| compound | symmetry | case | theory | remark | result |
|---|---|---|---|---|---|
| acac transfer from adsorbed Al(acac)(CH<sub>3</sub>) to the Al/Co-terminated CoAl(110) surface to leave adsorbed Al(CH<sub>3</sub>) | - | acac: acetylacetonate | harmonic transition-state theory on rev-vdW-DF2 | this method missed its lab check on barriers; the program warned about an electronic state; the saddle has no imaginary mode on a rigid slab; DFT didn't follow the whole path | log10 of the forward rate constant in s⁻¹ (200 °C) 5.0; log10 of the forward rate constant in s⁻¹ (300 °C) 6.5; log10 of the forward rate constant in s⁻¹ (400 °C) 7.6 |
| O vacancy near the Al<sub>2</sub>O<sub>3</sub>/Ga-terminated GaAs(001) interface | - | 0.1 Å into the amorphous Al2O3 from interface 1, the upper cation-terminated (001) face of GaAs against Al2O3, total charge +1, reaction: H in the O vacancy → the vacancy + H on a nearby anion | HISS + transition-state theory with a kT/h prefactor | one path at one site in one model; the products have a lower arrangement; not checked against measurements | log10 of the zero-point-corrected reverse rate per second (at 125 °C) 7.9; log10 of the zero-point-corrected reverse rate per second (at 400 °C) 10.2 |
| aqueous-phase Si–H scission by OH⁻ in the SiH(SiH<sub>3</sub>)<sub>2</sub>-H cluster model of Si | - | plus 2 explicit H2O, etchant conc. 1 M, proceeding associatively | r²SCAN-D4/SMD//B3LYP-D4 | this method missed its lab check; the change with temperature is unreliable; rough, as its top isn't a saddle | log10 of the Eyring rate per bond in s⁻¹ (80 °C, 1 mol/L of etchant) 2.9 |
| Hf(NEtMe)4 adsorbed on a free monolayer of h-BN | - | non-dissociative adsorption, θ = 0.74 nm⁻² | r²SCAN+rVV10 | - | deformation energy of the surface 0.01 eV; deformation energy of the adsorbate 0.06 eV; interaction energy of the deformed adsorbate and surface -0.79 eV; nonlocal dispersion term of the adsorption energy -0.58 eV |
| the aqueous cleavage of the Si-Ge bond of SiH2(OH)-Ge(SiH3)3 (a cluster model of SiGe) by HF2⁻ | - | 3 further explicit waters, etchant at 1 mol/L, associative path | LC-ωPBE-D3(BJ)/SMD//B3LYP-D4 | this method missed its lab check; no saddle was found, so a constrained structure stands in for it | Gibbs energy of the first transition state relative to the separated reactants (Si-F forms, 25 °C) 62.9 kJ/mol |
| amorphous InGaZnO<sub>4</sub> | - | In atom (neighbours O at 2.10, 2.11, 2.13, 2.16 and 2.35 Å; nearest metal Ga at 3.27 Å; 2.56 Å from the defect) at an O vacancy (charge +2; the missing O was bonded to 3 In and 1 Ga; nearest metals In at 2.2 Å, Ga at 2.4 Å, In at 2.4 Å, In at 2.6 Å and Ga at 3.4 Å) | r2SCAN | not checked against measurements; a learned potential made the glass; without the cell's charged background, about 0.2 eV higher per unit of positive charge; with the core hole its sign may differ | initial-state In 1s binding-energy shift (relative to its element's mean in the defect-free film) 0.84 eV; initial-state In 1s binding-energy shift (relative to the same atom without the defect) 0.42 eV |
| MeOH adsorbed on hydroxylated wurtzite ZnO(10-10), with 3.0 terminal OH, 3.0 bridging OH and 3.0 H2O per nm² | - | non-dissociative adsorption, θ = 0.75 nm⁻² | HSE06-D3//r²SCAN+rVV10 | not checked against measurements | adsorption energy (negative if bound) -0.69 eV |
| Al<sub>8</sub>Mo<sub>3</sub> | C2/m, monoclinic | randomly distributed substitutional Al on Mo sites, 6.1 defects per 100 lattice sites, i.e. 22% of the Mo sublattice | PBEsol | - | density of states at the Fermi level 0.32 states/(eV atom) |
| beta-Si3N4 | P63/m | As on N's site, charge +1, spin 1/2, on the N site with 3 Si at a mean 1.73 Å, about C3h symmetry, nucleus: As with 3 Si at 2.18 Å, part of the defect and with the most spin | PBEsol on HSE06 geometries | this charge is never the stable one; the isotropic part lacks core polarization; in a test radical the isotropic part was over 25% off the all-electron value | isotropic ⁷⁵As hyperfine coupling a 81.3 MHz; axial ⁷⁵As hyperfine coupling b (A∥ = a + 2b) 232 MHz |
| polar orthorhombic (Pca21) Hf0.5Zr0.5O2 with Te on 12.5% of the cation sites | - | stress-free, one quasi-random Hf14Zr14Te4O64 cell, uniform polarization reversal through the tetragonal structure | r²SCAN+rVV10 | not checked against measurements; the tetragonal structure is distorted | switching barrier 78.1 meV per formula unit; energy of the reversed state relative to the start, with the dopants left in place 1.1 meV per formula unit; spontaneous polarization (half the charge switched along c) 43.9 μC/cm² |
| zircon (ZrSiO<sub>4</sub>) | - | vacancy-H pair (V<sub>O</sub>–H<sub>i</sub>), q = -1, point group C1 | RPBE at r²SCAN's lattice | - | bond length H-Zr (the shortest at the defect) 1.942 Å |
| clean (0001) surface of cobalt | - | H2 adsorbed, 0.84 nm² supercell | transition-state theory on r²SCAN+rVV10 | - | Arrhenius activation energy of molecular desorption (250 °C) 0.27 eV; log10 of the prefactor of molecular desorption in s⁻¹ (250 °C) 14.1; log10 of the rate constant of molecular desorption in s⁻¹ (150 °C) 10.8; log10 of the rate constant of molecular desorption in s⁻¹ (250 °C) 11.4; log10 of the rate constant of molecular desorption in s⁻¹ (350 °C) 11.9; log10 of the rate constant of molecular desorption in s⁻¹ (450 °C) 12.2 |
| amorphous GaZnO_x (Ga/Zn = 2/1) | - | O atom (bonded to 2 Ga and 1 Zn; 2.46 Å from the defect) at an O vacancy (charge +2; the missing O was bonded to 3 Ga; nearest metals Ga at 2.4 Å, Ga at 2.5 Å, Ga at 2.6 Å, Ga at 2.8 Å and Zn at 3.0 Å) | r2SCAN | not checked against measurements; a learned potential made the glass; includes a lasting rearrangement of the glass; without the cell's charged background, about 0.2 eV higher per unit of positive charge; with the core hole its sign may differ | initial-state O 1s binding-energy shift (relative to its element's mean in the defect-free film) -0.62 eV; initial-state O 1s binding-energy shift (relative to the same atom without the defect) 0.33 eV |
| Rh/Mo(110) (single adatom) | - | - | RPBE | the same calculation in r2SCAN+rVV10 missed its lab check on metal adatoms | adsorption energy from the free atom (negative if bound) -5.458 eV |
| reaction Ru(chd)(CO)3* + O* → Ru(chd)(CO)2* + CO2* on Ru(0001) precovered with 5.0 O per nm² | - | 1.59 nm² cell, chd: 1,3-cyclohexadiene | RPBE//rev-vdW-DF2 | the barrier may be too low, as DFT didn't follow the whole path; DFT didn't follow the whole path | activation barrier from the separately adsorbed reactants 1.60 eV |
| OH-terminated amorphous HfO<sub>2</sub> (6.7 OH nm⁻²) | - | C atom (bonded to 3 H and C) of intact adsorbed MeCHO, coverage 0.84 × 10¹⁴ cm⁻² | PBEsol ΔSCF on r²SCAN+rVV10 geometries | its lab check passed, but had no case like this; one small patch, and a learned potential made the glass; a bond of the surface opens | core-level C 1s binding energy (from the vacuum level of the adsorbate-free surface, calibrated to one measured line) 289.55 eV |
| unsaturated bond on a C atom bonded to three Si atoms, close to the interface of SiO<sub>2</sub> on 4H-SiC(11-20) | - | 0.8 Å into the 4H-SiC from interface 1, total charge 0, reaction: C• + H2 → C-H + H | RPBE | one path at one site in one model; the same calculation in HSE06 missed its lab check | forward barrier 0.31 eV; reverse barrier 0.35 eV; reaction energy (final less initial state) -0.04 eV |
| twin boundary on (331) in the C54 phase of TiSi<sub>2</sub> | - | cell setting with a < b < c | r2SCAN | - | radius of the largest interstitial hole, to the nearest nucleus 1.87 Å |
| Ru in place of Al at the Σ = 9 (221) symmetric tilt grain boundary (tilt axis [1-10]) in CsCl-type RuAl | - | substituting on the most open Al site, one antisite atom per 0.80 nm² | r2SCAN | not checked against measurements | segregation energy from a substitutional site in bulk RuAl (negative if bound) -0.17 eV |
| gas-phase dissociative electron attachment e⁻ + InMe(OMe) → In(OMe)⁻ + CH3 | - | - | B2GP-PLYP-D3(BJ)//ωB97X-D3(BJ) | not checked against measurements | thermochemical threshold energy at 0 K 0.45 eV |
| α-quartz silica | P3<sub>2</sub>21, trigonal | B interstitial defect (B<sub>i</sub>), ground-state configuration in each charge state | HSE06 | it may have changed its form; not checked against measurements | change in formation energy at +2% biaxial strain in the (001) plane (charge +1, Fermi level at the valence band top) -84 meV |
| gas-phase dissociative ionization e⁻ + CH2=CMeCOOMe → CH3OCO⁺ + CH3CCH2 + 2 e⁻ | - | parent molecule: methyl methacrylate | ωB97M-V//ωB97X-D3(BJ) | - | thermochemical threshold energy at 0 K 11.69 eV |
| wurtzite GaN | P63mc | vacancy of N next to interstitial H, net spin 0 μB at charge +2 and 1 μB at charge +1 | HSE06 | one charge is never the lowest (negative U) | transition level above valence band (+2/+1) 2.53 eV; transition level below conduction band (+2/+1) 0.68 eV |
| gaseous NbO(NH2)⁺ | - | cation of: amidooxoniobium | ωB97M-V//ωB97X-D3(BJ) | - | ground-state spin multiplicity 2 |